Compound; Space group; System; Functional; Remark; E_surf [J m⁻²]
Li₂SO₄·H₂O; No. 4; (011) slab; r²SCAN+rVV10; -; 0.45
Ag2MgGeO4; I-4; (100) surface; r²SCAN; -; 1.00
Fe₅Co₃; No. 229; (310) slab; r²SCAN; -; 2.91
breyite (CaSiO3); P-1; (001) surface; r²SCAN; -; 0.50
LaCo₂GeN; No. 63; (132) slab; r²SCAN; -; 1.36
Nd₁₁Cu₄In₉; No. 65; (100) slab; r²SCAN; -; 1.16
Sm₂WN₄; No. 70; (110) slab; r²SCAN; -; 1.17
MgFePt6; Fm-3m; (211) surface; r²SCAN; -; 2.04
ordered GaAs₀.₈₇₅P₀.₁₂₅; No. 216; (110) slab; r²SCAN; -; 0.74
CaNi₂GeSb; No. 107; (102) slab, no spin; r²SCAN; -; 0.89
Ti₆PtIn; No. 200; (221) slab; r²SCAN; -; 1.99
Ti₃NbAl₂; No. 164; (112̄0) slab; r²SCAN; -; 2.07
BaSnS₃; No. 62; (011) slab; r²SCAN; -; 0.40
ThAu₂Cd; No. 225; (211) slab; r²SCAN; -; 1.15
L12 Cu3Au; Pm-3m; (100) surface; r²SCAN; -; 1.54
NdNb₂O₆F; No. 74; (011) slab; r²SCAN; perhaps lowered by a distortion; 0.85
K₃AuGe₄; No. 59; (100) slab; r²SCAN; -; 0.36
Mg₂VO₄; No. 141; (110) slab; r²SCAN; -; 1.00
BeAl₂SiN₄; No. 7; (230) slab; r²SCAN; may be polar; 2.34
Hg₃Te₂Br₂; No. 199; (301) slab; r²SCAN+rVV10; -; 0.37
KAlH4; Pnma; (211) surface; r²SCAN; perhaps lowered by a distortion; 0.16
MnPd2; Pnma; (210) surface; r²SCAN; -; 1.53
sphalerite-type cadmium(II) telluride; -; (211) slab; r²SCAN+rVV10; -; 0.50
BiGaO₄; No. 65; (331) slab; r²SCAN; -; 0.85
Bi₂SiO₅ (bismuth metasilicate); No. 36; (310) slab; r²SCAN; -; 0.68
GdHg₃; No. 194; (303̄1) slab; r²SCAN; -; 0.74
chalcopyrite copper aluminum selenide; -; (110) slab; r²SCAN; -; 0.47
Zr₃GeO₈; No. 121; (100) slab; r²SCAN; -; 1.57
CaCuAs; No. 194; (101̄2) slab; r²SCAN+rVV10; -; 1.09
tetragonal Ru2Si3; P-4c2; (103) surface; r²SCAN; may be polar; 2.10
Mn₂ZnN; No. 63; (010) slab; r²SCAN; -; 1.29
Li₂Pt; No. 191; (101̄0) slab; r²SCAN; -; 0.79